DFT results

crystal  space group  case  theory  remark  result
YPtP  #187  r2SCAN-relaxed structure  r2SCAN with spin–orbit coupling + Boltzmann transport with a constant mean free path  the same calculation in r2SCAN missed its lab check  apparent Hall density at T = 295 K based on the magnitude of the average RH 2.27 ×10²² cm⁻³; Hall mobility per nanometre of carrier mean free path (T = 295 K) 1.58 cm² V⁻¹ s⁻¹
gas-phase dissociative electron attachment e⁻ + Al(dmae) → Al + dmae⁻  -  dmae: 2-dimethylaminoethoxo  CCSD(T)//ωB97X-D3(BJ)  not checked against measurements  thermochemical threshold Eth(0 K) 3.55 eV
gaseous RuF4  -  name: ruthenium tetrafluoride  ωB97X-D3(BJ)  -  Hirshfeld charge on Ru 0.99 e; per-atom F Hirshfeld charge -0.25 e; Hirshfeld ρs(Ru) 3.10; Hirshfeld atomic spin population of each F 0.23
vacuum-separated HfO2 (-111) slab containing 5 cation layers and constructed from the monoclinic structure (space group P21/c)  -  1 H2O(ads) per side per cell, cell area 44 Å²  PBEsol on r2SCAN+rVV10 geometries  the same calculation in r2SCAN+rVV10 missed its lab check  E_surf (mean of both faces, relative to the crystal and free H2O at 0 K) 0.64 J/m²; reaction energy per H2O taken up by the bare film (negative if exothermic) -1.453 eV
a-SiO2 with a free-OH surface coverage of 1.4 groups/nm²  -  etch step (*O)3Si(OH) + HF(g) + HF(g) → (*O)2SiF(OH) + *OH + HF(g) (HF breaking the Si-O back bond, with a second HF as the proton's relay), initial d(Si-O) = 1.62, 1.64, 1.64, 1.66 Å at the reacting Si, 1.66 Å bond broken, cell area 1.45 nm²  HSE06-D3(BJ)//r2SCAN+rVV10 with a ωB97M-V cluster correction  r2SCAN+rVV10 missed its lab check on barriers; a higher saddle may lie on the way; one patch of a glass that a learned potential made; one site of one small amorphous model; other bonds change too; the surface is metastable, as it has a lower form  reaction barrier measured from the adsorbed initial state 1.50 eV; transition-state energy minus the sum of the isolated reactant energies 0.31 eV; Ea,rev (from adsorbed products) 3.03 eV
CH2* on W(110)  -  -  RPBE//rev-vdW-DF2  the same calculation in rev-vdW-DF2 missed its lab check  ΔE_form (ref. CH4(g) and H2(g)) 0.52 eV
lithium tantalate  #161  LiNbO3 structure, under uniaxial tensile stress along [0001]  r²SCAN  past the first instability in r2SCAN  true stress in tension at 15% strain 29.0 GPa; true stress in tension at 17.5% strain 30.9 GPa; true stress in tension at 20% strain 31.7 GPa; true stress in tension at 22.5% strain 31.6 GPa; true stress in tension at 25% strain 31.3 GPa; true stress in tension at 27.5% strain 30.1 GPa
gaseous GaHMe  -  name: hydrido(methyl)gallium  B2GP-PLYP-D3(BJ)//ωB97X-D3(BJ)  not checked against measurements  ionisation energy (vertical) 7.42 eV; adiabatic IE 6.37 eV; vertical electron affinity 0.53 eV; EA (adiabatic) 0.95 eV; vertical detachment energy of the anion 1.29 eV
Ni on free-standing pristine 1L 1H-MoS2 under +2% biaxial strain (tensile)  -  as adsorbed  r2SCAN+rVV10  -  Bader charge on the Ni atom 0.42 e; μ_Ni (Hirshfeld) 0.00 μ_B; spin moment of the whole cell (N↑ − N↓) 0 μ_B; nearest-neighbor Ni–S distance 2.11 angstrom; nearest-neighbor Ni–Mo distance 2.50 angstrom
Ti_2/graphene  -  most favorable adsorption geometry found, cluster unreacted with the surface  rev-vdW-DF2  the same calculation in r2SCAN+rVV10 missed its lab check  energy gain per atom on clustering of isolated adatoms (positive if clustering is favourable) 0.95 eV; E_(N−1) + E1 − EN (adsorbed clusters and isolated adatom) 1.90 eV; excess energy per atom relative to the bulk metal 2.65 eV; per-atom atomization energy of the supported cluster, to free atoms and the bare surface 2.73 eV
a-Al2O3 slab with 7.2 surface OH per nm²  -  reaction O-[C3H9Si]* + Mo(NMe2)4 → O-Mo(NMe2)3* + [C3H9Si]NMe2 (Mo(NMe2)4 = tetrakis(dimethylamido)molybdenum) at a full inhibitor layer of (dimethylamino)trimethylsilane (bound by SiMe3(NMe2) + H* → SiC3H9* + C2H7N; 2.7 per nm²), less one molecule per cell,, cell footprint 1.11 nm²  HSE06-D3(BJ)//r2SCAN+rVV10  not checked against measurements; one patch of a glass that a learned potential made; the slab has a lower form  energy change of reaction from isolated reactants to adsorbed products -0.24 eV
wurtzite aluminum nitride  #186  B substituting for Al, charge 0, C3v symmetry, atom: the defect's B, with 4 N as neighbours  RPBE at r2SCAN's lattice  -  largest wavenumber from the one-atom partial Hessian (rest of the lattice frozen) 645 cm-1
amorphous InGaZnO4 surface with OH at an areal density of 6.9 nm⁻²  -  I atom (bonded to In of the surface; accepting 2 H bonds from O) of reacted SiH2I2 (split into SiH2 (on O), I (on Zn) and I (on In)), areal coverage of 0.86 per square nanometer  r2SCAN ΔSCF on r2SCAN+rVV10 geometries  not checked against measurements; one small patch, and a learned potential made the glass; the surface is metastable, as it has a lower form; other products may be lower  I 3d5/2 binding energy shift relative to I bonded to Si in gas-phase SiH2I2 -2.16 eV; I 3d5/2 CLS in the initial-state approximation, relative to I bonded to Si in isolated SiH2I2 molecules -0.86 eV; final-state contribution to the I 3d5/2 core-level shift relative to I bonded to Si in gas-phase SiH2I2 -1.30 eV
4H-SiC  P63mc  Ag on Si's site, in its lowest form at each charge  r²SCAN  not checked against measurements  defect relaxation volume in charge state +1 at EF = E_VBM 8.2 Å³; defect relaxation volume in charge state +1 at EF = E_CBM 8.6 Å³; ∂E^f/∂ε_biax, (001) plane, tensile ε > 0, q = +1, EF = VBM -213 meV/%; strain derivative of the defect formation energy for uniaxial stress along [100] (tensile strain positive), charge state +1, EF at the VBM, minimum over defect orientations -128 meV/%; maximum strain derivative of the defect formation energy over orientations, uniaxial tension along [100], charge state +1, Fermi level at the VBM -63 meV/%
diamond cubic silicon  #227  interstitial Ta atom, charge 0, spin 1/2, about C3v symmetry, nucleus: Ta with 10 Si at 2.45 to 2.81 Å, part of the defect and with the most spin  DD-PBE0 on HSE06 geometries  transition-metal guests' couplings missed their lab check; sensitive to the k-mesh; rough, as it's sensitive to the k-mesh; the orbital term is left out, and may be large; the isotropic part lacks core polarization  dipolar hyperfine coupling constant of ¹⁸¹Ta (T in A∥ = a_iso + 2T) 16.7 MHz
(111) rhodium aluminide surface  #221  outer planes as cut: Rh/Al/Rh/Al at depths of 0.0/0.9/1.7/2.6 Å  RPBE//rev-vdW-DF2  not checked against measurements  E_vac − EF 4.50 eV
bare cubic TaN(100), distorted  -  reaction Mo(CO)6 → Mo(CO)5* + CO*, 1.54 nm² surface unit cell, gas-phase pressure of 10 Pa  transition-state theory on r2SCAN+rVV10  this method missed its lab check on sticking probabilities; a structure isn't fully relaxed; the ideal slab's distortion is peculiar to this cell; the product can fall back, so it assumes a further step that takes 1 s; the saddle may be that of another motion  log10 of the net rate per site in s⁻¹ at 150 °C, ignoring competing reactions -4.5; log10 of the net rate per site in s⁻¹ at 250 °C, ignoring competing reactions -3.4; log10 of the net rate per site in s⁻¹ at 350 °C, ignoring competing reactions -2.7; log10 of the net rate per site in s⁻¹ at 450 °C, ignoring competing reactions -2.2
the reaction Ru(C2H5)Cp(CO)2* → Ru(C2H5)Cp(CO)* + CO* on Ru(10-11)  -  -  harmonic transition-state theory on RPBE//rev-vdW-DF2  the saddle is mainly another motion than the bond's breaking  log10 kf(200 °C) in s⁻¹ 11.4; log10 kf(300 °C) in s⁻¹ 11.6; log10 kf(400 °C) in s⁻¹ 11.8; log10 of the reaction probability per gas-surface collision at 300 °C -2.1
1T-ZrS2 (monolayer, free-standing), defect: Al adatom  -  -  HSE06  depends on the cell's size; not checked against measurements  binding energy of the free neutral atom to the sheet (positive if bound) 2.35 eV
H2 on (131)-oriented C54 TiSi2 with a mixed Si/Ti terminating layer (crystal axes chosen so that a < b < c)  -  -  detailed balance with unit sticking on rev-vdW-DF2  this method missed its lab check on binding energies  log10 k_des(200 °C) in s⁻¹ 10.4; log10 k_des(300 °C) in s⁻¹ 10.9; log10 k_des(400 °C) in s⁻¹ 11.3
wurtzite Zn0.67Mg0.33O(0001) film sandwiched between Ti-terminated TiN(111) electrodes under short-circuit conditions  -  8 cation planes across the film, ordered cation sublattice with zigzag chains of the minority species, film's in-plane lattice imposed on NaCl-type TiN, no domain walls  LDA on r2SCAN+rVV10 geometries  not checked against measurements; the electrode is strained by up to 6.1%; an interface reacted; carriers spilled into the film in r2SCAN+rVV10, so barriers and fields reflect a pinned band edge, not the interface  out-of-plane electric field in the film (negative when opposite to the polarization) 6.8 MV/cm
SiMe3(NMe2) adsorbed on Ge(100)-(2×1), with one Cl on each dimer atom  -  coverage 0.78 per nm², intact  r2SCAN+rVV10  not checked against measurements  adsorption energy E_ads (negative = exothermic) -0.50 eV
Ruddlesden-Popper Ba3Hf2O7  -  (001) film at +2% biaxial strain, space group I4/mmm, the ideal Ruddlesden-Popper cell's axes a ≤ b, single domain at 0 K and fixed strain  r2SCAN+rVV10 with PBEsol's Born charges and ε∞  not checked against measurements; functionals give different space groups  lowest principal static dielectric constant 19.0; second-largest eigenvalue of the total (electronic + ionic) dielectric tensor 50.5; largest principal static dielectric constant 50.9
pair of neutral Si and Lu atoms in vacuum  -  lowest electronic state found, positive when Lu carries the partial positive charge  scalar-relativistic r2SCAN  -  μ at 2 Å separation 4.35 D; μ at 2.2 Å separation 3.60 D